Computed values

scandium tungsten boride (Sc2WB6) [Pbam, orthorhombic], (021)-oriented surface by DFT (r2SCAN) => surface energy 2.81 J/m2
Ag2BeSiS4 [I-42m], (112) surface by DFT (r2SCAN) => surface energy 0.43 J/m2